Calculated properties

Bi7As9O24 [P1, triclinic]
functional: HSE06 hybrid DFT
calculated band gap: 3.8 eV

AuMn2CoO6 [C2/m, monoclinic]
functional: r²SCAN+U
formation energy per atom: -1.4 eV per atom

ZnCu4Th [F-43m, cubic]
functional: DFT-LDA
calculated density: 10.47 g/cm3
density of states at the Fermi level: 0.14 per eV per atom

NbMoGe2Sb2 [Pmma]
functional: r2SCAN meta-GGA
calculated density: 8.56 g/cm3
E_compound − E_competing phases: 70 meV atom⁻¹
atomisation energy per atom: 4.32 eV per atom
density of states at the Fermi level: 0.44 per eV per atom